Simulation summary

crystal; space group; case; theory; result
ordered Sc₃Sn₀.₅Ge₀.₅S₂; C2/m; -; SevenNet-0 (machine-learned potential); V/N 20 Å^3/atom
ordered Si₀.₅Ge₀.₃Sn₀.₂; Cm; -1.5% [001] uniaxial strain; r2SCAN meta-GGA; "a-axis lattice constant 13.40 Å; cell length b 4.049 Å; unit-cell edge length c 9.753 Å; theoretical density 4.274 g cm⁻³; ⟨d_NN⟩ 2.414 Å; shortest center-to-vertex distance in the Sn coordination polyhedron 2.578 Å"
lanthanum lutetium oxide; P3m1; (112̄0)-plane biaxial strain: +1.6%; DFT (PBEsol); "energy difference ΔE with respect to the unstrained lattice 2.973 meV atom⁻¹; average in-plane normal stress (+ tensile, − compressive) 2.236 GPa"
V₂GaC; P6₃/mmc; -; DFT (PBEsol); compression modulus 190 GPa